compound & system & functional & remark & result \\
\hline
Si-H bond of Si(OSiH$_3$)$_3$-H, a model cluster for native silicon oxide, oxidized by aqueous H$_2$SO$_5$ & +3 explicit H2O, [preassociated etchant] = 1 M, stepwise oxidation & B3LYP-D4/C-PCM & this method missed its lab check & free energy rise between the two structures that determine the ωB97M-V barrier (25 °C) 104.5 kJ mol⁻¹ \\
metal-insulator-metal stack (amorphous HfO$_2$, TiN(001) electrodes) & Hf atom (bonded to 1 H at 1.99 Å, 5 O at 2.07 to 2.31 Å and 1 N at 2.34 Å; bonded to the added H; 2.4 Å into the amorphous HfO2 from the electrode's outer plane) at interstitial H (1.6 Å into the amorphous HfO2 from the electrode's outer plane) in a stack & LAK ΔSCF on r²SCAN geometries & atoms' shifts narrowly missed their lab check; one small model of the interface; the stack has a lower, rebuilt form; includes a wider rearrangement of the stack; atoms move off their sites; without the defect, a final state screened by an electron from the metal, up to 1 eV under the poorly screened one; a final state screened by an electron from the metal, up to 1 eV under the poorly screened one; the frozen core made Hf's shifts 21% too large in test molecules & ΔBE (Hf 4f, same atom, with defect minus without) 0.44 eV \\
gaseous SiH3(NsBu2) & name: (di-sec-butylamino)silane (DSBAS) & binary-encounter-Bethe (BEB) theory on G0W0 levels//ωB97X-D3(BJ) & this method missed its lab check & peak total electron-impact ionisation cross-section 30.2 Å² \\
Si dangling bond (backed by two Si and one O) with added F near the interface of HfO2/SiO2 on Si(001) (model 2) & d = 0.6 Å into Si, interface 1: upper Si(001)/SiO$_2$ & HSE06 & one site in one model; the site was built around H, so may be tight; a lower structure may be missing; not checked against measurements & binding energy referenced to interstitial fluorine 6.6 Å inside the silicon (positive when bound, Fermi level at the silicon valence band edge) 2.74 eV; E$_b$ (relative to F_i at 6.6 Å depth in Si, E$_F$ = E$_V$ + E$_g$/2 of Si, positive if bound) 3.55 eV; binding energy E$_B$ in the n-type limit (E$_F$ at the Si CBM, reference: F interstitial 6.6 Å into the Si, positive means bound) 3.56 eV \\
MgF$_2$ (110) & reaction Mg* + F* + iPrOH(g) → Mg(OiPr)* + HF(g) at a top Mg atom (originally bonded to 5 F), 1.58 nm² slab cell & ωB97M-V//r²SCAN+rVV10 & not checked against measurements & reaction energy ΔE for taking up the ligand 0.29 eV \\
gaseous HfCl2(OMe)2 & name: dichlorodimethoxohafnium & G0W0@ωB97X-D3(BJ)//ωB97X-D3(BJ) & not checked against measurements & IE of occupied level 7, numbered from the top with degenerate levels merged 13.0 eV; IE of occupied level 8, numbered from the top with degenerate levels merged 16.0 eV; IE of occupied level 9, numbered from the top with degenerate levels merged 16.2 eV; IE of occupied level 10, numbered from the top with degenerate levels merged 22.5 eV; IE of occupied level 11, numbered from the top with degenerate levels merged 24.1 eV; IE of occupied level 12, numbered from the top with degenerate levels merged 30.8 eV \\
monoclinic O$_2$Zr & Y-for-Zr substitution complexed with the H interstitial, charge +1, spin 1/2, about C1 symmetry, nucleus: Zr with 7 O at 2.08 to 2.19 Å, 2.08 Å from the atom with the most spin & PBEsol on HSE06 geometries & a lower, rearranged state exists; the isotropic part is numerically unsure by about 3 MHz; the isotropic part lacks core polarization & ⁹¹Zr isotropic hyperfine coupling constant 9.55 MHz \\
zincblende AsB & Pd-for-B substitution, growth conditions chosen to minimise the dopant's formation energy, chemical potentials of -1.03 eV (Pd) and -0.24 eV (B) referenced to the elements & r²SCAN with HSE06 band edges & not checked against measurements & defect formation energy at the valence band maximum (q = +1) 3.06 eV; defect formation energy at the valence band maximum (q = 0) 3.69 eV; defect formation energy at the valence band maximum (q = -1) 4.95 eV; defect formation energy at the valence band maximum (q = -2) 7.17 eV; formation energy ΔE$_f$ with the Fermi level at the center of the bandgap 3.69 eV \\